DFT results

[DFT (r2SCAN)] CoSn (space group P6/mmm), CoSn prototype, fully relaxed shear in the (0001)[-12-10] slip system (remark: run without spin, though a magnetic state lies lower at the highest stress): strain perpendicular to the slip plane at a shear strain of 21% = 3.2 %, strain perpendicular to the slip plane at a shear strain of 24.5% = 4.1 %, strain perpendicular to the slip plane at a shear strain of 28% = 5.1 %, strain perpendicular to the slip plane at a shear strain of 31.5% = 6.1 %, strain perpendicular to the slip plane at a shear strain of 35% = 7.1 %
[PBEsol on HSE06 geometries] Si3N4 on the polar faces of Al0.25Ga0.75N, N dangling bond (backed by two Si and one Al) (charge -1; 1.1 Å into the amorphous Si3N4 from the interface at the metal face (0001) of Al0.25Ga0.75N; nearest its centre are N at 0.0 Å, Si at 1.7 Å and Si at 1.7 Å) in a stack (remark: atoms' shifts narrowly missed their lab check; one small model of the interface): initial-state contribution to the defect-induced N 1s binding-energy shift of an atom 0.0 Å from the defect's center = -2.19 eV, initial-state ΔBE(Si 2p) due to the defect (single atom, lower ΔBE of 2 site types 1.7 Å from defect center) = -0.90 eV, defect-induced initial-state Si 2p binding-energy shift for one atom 1.7 Å from the defect center (higher-valued of 2 site types at that distance) = -0.77 eV, initial-state contribution to the defect-induced Al 2p binding-energy shift of an atom 1.9 Å from the defect's center = -0.72 eV, initial-state contribution to the defect-induced N 1s binding-energy shift of an atom 2.7 Å from the defect's center = -0.70 eV, defect-induced N 1s core-level binding energy shift (initial-state approximation, mean of 2 atoms at 2.8 Å from the defect centre) = -0.52 eV
[HSE06 ΔSCF on r²SCAN+rVV10 geometries] bare (10-10) face of AlN, N atom (in C9H17HfN2; bonded to 2 C and Hf, and to Al of the surface; one of 2 alike) of reacted HfCp(NMe2)3 (split into C9H17HfN2 (on Al and N) and C2H6N (on Al)), coverage = 0.59/nm2 (remark: its lab check passed, but had no case like this; other products may be lower): BE(N 1s) relative to E_vac of the surface prior to adsorption (single-line experimental calibration) = 403.77 eV, E_B(N 1s) − E_B(substrate N 1s) = 2.65 eV
[PBEsol ΔSCF on r²SCAN+rVV10 geometries] ZnO(10-10) (wurtzite), fluorinated, 11.9 F per square nanometre, N atom (bonded to 2 C, and to Zn of the surface) of intact adsorbed pyridine, coverage = 0.75/nm2 (remark: not checked against measurements; the surface is metastable, as it has a lower form; a bond of the surface opens): ΔE_B(N 1s) vs. N bonded to 2 C in the free pyridine molecule = 1.82 eV
[hybrid DFT (HSE06)] Al7BN8 (space group Cm), Cr_i, atomically ordered alloy (remark: a lower state may be missing; less sure for a partly filled d or f shell; the host's gap may be too narrow; this method missed its lab check): transition level ε(−1/−3) measured from the VBM = 4.22 eV, transition level ε(−1/−3) measured down from the CBM = 0.83 eV
[DFT (PBEsol)] antipolar orthorhombic (Pbca) Hf0.5Zr0.5O2 with Sr on 3.12% of the cation sites and compensating vacancies on 1.56% of the O sites, clamped to the polar phase's (111) plane at -1% biaxial strain, in its own lowest orientation, one quasi-random Zr16Hf15SrO63 cell (remark: not checked against measurements): short lattice constant of the pseudocubic cell = 5.005 Å, intermediate pseudocubic lattice parameter = 5.070 Å, largest pseudocubic lattice parameter = 5.229 Å
[harmonic transition-state theory on RPBE//rev-vdW-DF2] the reaction Ru(CH2CHCH2)2* + O* → Ru(CH2CHCH2)(CH2CHCH)* + OH* on Ru(0001) (remark: a lower path, on which other bonds change too, may exist; the barrier may be far too high, as the path may not begin at the reactant's lowest pose): log10 of the forward rate constant in s⁻¹ at 200 °C, per site at unit coverages = -0.9, log10 of the forward rate constant in s⁻¹ at 300 °C, per site at unit coverages = 1.6
[DFT (r2SCAN)] amorphous Ga2O3, O atom (bonded to 3 Ga; 2.92 Å from the defect) at interstitial H (charge -1; as H on metal; nearest metals Ga at 1.5 Å, Ga at 2.6 Å, Ga at 2.6 Å, Ga at 2.7 Å and Ga at 3.4 Å) (remark: not checked against measurements; a learned potential made the glass; usually not the lowest form at this charge; without the cell's charged background, about 0.2 eV higher per unit of positive charge; with the core hole its sign may differ): initial-state contribution to the O 1s binding energy shift from the average over O atoms in the defect-free film = -0.44 eV, initial-state O 1s core-level binding energy shift relative to the same atom in the defect-free structure = -0.23 eV
[hybrid DFT (HSE06)] Si vacancy near the interface of nitrided SiO2 on Si(110), site with 4 bonded Si neighbours, 8.4 Å into Si from interface 1 (remark: one site in one model; one charge is only metastable; this method missed its lab check): trap energy E_T − E_V for the +2/+1 transition, referenced to the Si valence band = -0.08 eV, thermodynamic transition level (+2/+1), energy below the conduction band minimum of Si = 1.20 eV, trap energy E_T − E_V for the +2/+1 transition, with respect to the a-SiO2 valence band = 3.40 eV, CTL (+2/+1) depth below the a-SiO2 CBM = 4.08 eV
[RPBE//r²SCAN+rVV10] LaCl3(10-10), reaction La* + 3 Cl* + 3 NH3(g) → La vacancy + La(NH2)3(g) + 3 HCl(g) at a top La atom (originally bonded to 8 Cl), simulation cell with a 1.96 nm² cross-section parallel to the surface (remark: r2SCAN+rVV10 missed its lab check on which materials etch): energy change of the overall reaction per etched atom = 6.58 eV
[hybrid DFT (HSE06)] N vacancy near the heterointerface of Al0.25Ga0.75N grown pseudomorphically on GaN(0001), 4.2 Å into the GaN from interface 1, the Ga face, (0001), of GaN against Al0.25Ga0.75N, total charge +2, reaction: H in the N vacancy → the vacancy + H on a nearby anion (remark: one path at one site in one model; not checked against measurements): E_a (forward) = 2.40 eV
[r²SCAN+rVV10//rev-vdW-DF2] the reaction CO* → C* + O* on Al/Co-terminated CoAl(110) precovered with 6.6 O per nm², 0.91 nm² cell (remark: the same calculation in rev-vdW-DF2 missed its lab check on clean surfaces' barriers; the energy of spin polarization is rev-vdW-DF2's; the program warned about an electronic state; the slab's lower magnetic state isn't used): activation energy from the adsorbed reactant = 1.67 eV
[hybrid DFT (HSE06)] disilicon dinitride oxide (space group Cmc21), F_O-F_O associate, charge -1, spin 1/2, about Cs symmetry, nucleus: N with 3 Si at 1.71 to 1.80 Å, 1.8 Å from the atom with the most spin, mean of 2 alike (remark: this charge is never the stable one): isotropic part of the nitrogen-14 hyperfine tensor = 19.6 MHz, axial part b of the ¹⁴N hyperfine interaction (A∥ = a_iso + 2b) = 2.14 MHz, ¹⁴N nuclear quadrupole coupling constant = -2.25 MHz, quadrupole asymmetry parameter = 0.13, atomic spin population (Voronoi partitioning) = 0.052 electrons, s contribution to the site's PAW-sphere spin magnetisation = 0.006 electrons
[PBEsol on rescaled r²SCAN geometries] excess nitrogen atom in a-Ru80P20, average over simulation cells, zero-point energy not included (remark: not checked against measurements; a learned potential made the glass): solution energy E_s per dissolved atom at the energetically preferred site, from N2 gas = 0.14 eV
[PW6B95-D3(BJ)//ωB97X-D3(BJ)] gas-phase protolysis Ir(CH2CHCHCH2)Cp + CH3OH → Ir(CH2CHCHCH2)(CH3O) + CpH (remark: the same calculation in ωB97M-V missed its lab check on transition metals' reaction enthalpies): enthalpy of reaction at 298 K = 176.6 kJ/mol
[DFT (r2SCAN)] amorphous Ga-Zn oxide (Ga:Zn = 2:1), O atom (bonded to 2 Ga and 1 Zn at 1.87 to 1.94 Å), defect-free, quenched sample 4 (remark: such values missed their lab check; a learned potential made the glass): ¹⁷O quadrupolar coupling constant C_Q = 5.31 MHz, η (EFG) = 0.26
[DFT (PBEsol)] otherwise H-covered Si(110), band of the Ge-H stretch of GeH3 bonded to Ge (mixed with the Si-H stretch of SiH bonded to three Si; 2 modes per cell) at the reacting site after the step Ge2H6(g) → GeH3* + GeH3* (at two bonded surface atoms (bare Ge and bare Ge)), 1.3 nm² cell (remark: the product may have lower forms): average bond length for the stretching mode = 1.533 Å
[rev-vdW-DF2] SiH3CH3* → SiH2CH3* + H* step on Si-terminated t-WSi2(112) at a CH3 precoverage of 4.8 nm⁻², 1.24 nm² of surface per periodic cell (remark: this method missed its lab check on clean surfaces' barriers; the surface itself rearranges; the layer rearranges into a higher form than its reference, and a lower one may exist; the barrier may be too low, as DFT didn't follow the whole path; DFT didn't follow the whole path; it binds differently on the clean surface): ΔΔE_TS (covered − clean, each vs. gas phase) = 0.62 eV
[hybrid DFT (HSE06)] germanium and titanium co-doped tetragonal-phase ZrO2 (P42/nmc), at 6.25% and 6.25% of cation sites, respectively, zero stress, one Zr28Ge2Ti2O64 special quasirandom structure (SQS) (remark: not checked against measurements; the tetragonal cell is distorted, and is tetragonal only on average): short lattice constant of the pseudocubic cell = 5.040 Å, intermediate pseudocubic lattice parameter = 5.055 Å, largest pseudocubic lattice parameter = 5.242 Å
[DD-PBE0 on r²SCAN geometries] additional magnesium atom in an a-C:H matrix with 36 atomic percent hydrogen, charge q = +1, E_F − E_VBM = E_g/2, mean of the per-cell minimum-energy sites (remark: not checked against measurements; the glass is a bond-switching model; charge or spin leaves the guest in some cells): dissolution energy with respect to a free Mg atom = 0.35 eV
[r²SCAN+rVV10] rutile TiO2 with 3 Sb for Ti and 1 Li for Ti in 16 formula units, lowest arrangement found, stress-free, space group C2, the ideal rutile cell's axes a ≤ b (remark: not checked against measurements; the rutile cell can't hold a distortion that may lower it; undoped rutile TiO2 comes out much too soft; includes local shifts around the defects): average Ti polar off-centering along a = 0.000 Å, average polar shift of Ti in the b direction = 0.000 Å, mean Ti polar displacement ⟨u_c⟩ = 0.004 Å, ionic polarization calculated from formal charges = 0.5 μC/cm²
[hybrid DFT (HSE06)] In interstitial near the amorphous Al2O3/amorphous InGa3Zn2O8 interface, 5.7 Å into the amorphous InGa3Zn2O8 from interface 2, bonded to 6 O at charge +3, bonded to 1 In + 3 O at charge +1, Fermi level at the VBM of amorphous InGa3Zn2O8, against tetragonal In (remark: one site in one model; a hybrid's energy for a metal is a doubtful reference; not checked against measurements): formation energy, charge state +2 = -4.32 eV, formation energy, charge state +1 = -1.85 eV
[r²SCAN+rVV10] a Si dangling bond (backed by two Si and one O) near the interface of HfO2/SiO2 on Si(001) (model 2), 0.5 Å into the Si from interface 1, the upper (001) face of Si against SiO2, total charge 0, reaction: Si• + HF → Si-F + H (remark: one path at one site in one model; the released atom ends up bonded, not free; not checked against measurements): apparent reaction barrier measured from the isolated neutral dangling bond and gaseous HF = 0.46 eV, final-state energy relative to the isolated neutral dangling bond and gas-phase HF = -2.53 eV
[hybrid DFT (HSE06)] Ge dangling bond (backed by three Ge) with added OH near the HfO2/Ge(001) interface, at a depth of 0.4 Å in Ge, measured from interface 1 between its upper (001) face and HfO2 (remark: one site in one model; shallow levels aren't counted; a lower structure may be missing; the passivant also bonds to other atoms; includes a wider rearrangement of the stack): stable defect charge state q from VBM to CBM of Ge = 0.00 e
[rev-vdW-DF2] bare Ir(111), band of the antisymmetric C-H stretch of CH2 bonded to C and Ir (one mode per cell) at the reacting site after the step ZnEt* → Zn* + Et* (earlier: ZnEt2 dissociates at its bond to Et), 1.0 nm² cell (remark: the product may have lower forms): average bond length for the stretching mode = 1.103 Å
[DFT-LDA] CdI2-type bilayer ZnCl2, parallel layers, stacking AbC BcA, sites labeled bottom to top, uppercase for anions and lowercase for cations (remark: not checked against measurements): relative energy with respect to AbC AbC stacking = 0.52 meV per unit cell, distance from the top atomic plane of the lower layer to the bottom atomic plane of the upper layer = 3.005 Å, interlayer shear frequency ω_S in the rigid-layer model = 16.2 1/cm, wavenumber of the rigid-layer breathing mode = 35.2 1/cm
[rev-vdW-DF2//r²SCAN+rVV10] initially bare TiN(100), after adsorbing 1.4 S per nm², 0.71 nm² cell (remark: a rebuilt layer, which a real surface needn't reach): WF = 4.85 eV, Δφ vs. the unmodified surface = 1.66 eV
[r²SCAN+rVV10] clean Nb(110) surface after uptake of 13.0 I atoms/nm², simulation cell with a 0.92 nm² cross-section parallel to the surface (remark: a rebuilt layer, which a real surface needn't reach; from a provisional projection): pre-modification mean ICOHP of intact back bonds to Nb for lifted surface Nb coordinated by 5 added I = -2.18 eV, modified-surface mean ICOHP for the intact backbonds to Nb at a lifted surface Nb atom that binds 5 of the introduced I atoms = -1.39 eV
[hybrid DFT (HSE06)] bixbyite diindium trioxide (space group Ia-3), O_i-H_i associate, N↑ − N↓ equivalent to 1 μB at q = +2 and 0 μB at q = +1, higher-lying local minimum at q = +1 (remark: the pair isn't bound at some charges; the host also self-traps holes; from an extrapolated curve; such barriers missed their lab check, and real ones can be far lower): ΔE_b for hole capture, q = +1 (classical, from potential energy curves along the configuration coordinate) = 0.07 eV, Marcus barrier for hole capture in charge state +1 = 0.08 eV
[DFT (r2SCAN)] sapphire (aluminum(III) oxide), C_O, N↑ − N↓ equivalent to 1 μB at q = -1 and 0 μB at q = -2, higher-lying local minimum at q = -1 (remark: from an extrapolated curve; such barriers missed their lab check, and real ones can be far lower): ΔE_b for hole capture, q = -2 (classical, from potential energy curves along the configuration coordinate) = 1.02 eV
[B2GP-PLYP-D3(BJ)//ωB97X-D3(BJ)] the gas-phase dissociative ionization e⁻ + Hf(NMe2)3(OiPr) → Hf(NMe2)2(OiPr) + NMe2⁺ (rearranged) + 2 e⁻ (remark: not checked against measurements): 0 K thermochemical threshold energy = 9.89 eV
[RPBE] diffusion of the interstitial H along the Σ11 (113)[1-10] symmetric tilt grain boundary in fluorite CoSi2 (remark: not checked against measurements): migration barrier along [1-10] = 0.69 eV, migration barrier along [33-2] = 0.82 eV, migration barrier along the easiest direction, referenced to bulk = 0.48 eV, migration barrier in the easiest direction minus the bulk's, plus the segregation energy = 0.00 eV